Calculated properties

compound & symmetry & system & functional & electron affinity [eV] \\
\hline
orthorhombic YFO & Pnma, No. 62 & (100) surface plane, terminated by 2 O, with Y beneath, from the bulk band edges & r²SCAN+U & 3.6 \\
tetragonal SnGa2MgN4 & I-42m, No. 121 & (110) surface plane, MgSnN2-terminated, with Ga2N2 beneath, from the bulk band edges & HSE06 & 3.2 \\
ReO3-type scandium(III) fluoride & - & (110) surface plane, terminated by half a layer of F, with ScF beneath, from the bulk band edges & r²SCAN & 4.8 \\
orthorhombic barium monouranate & Pbcm, No. 57 & (001) surface plane, terminated by half a layer of BaO, with O beneath, from the bulk band edges & r²SCAN & 2.2 \\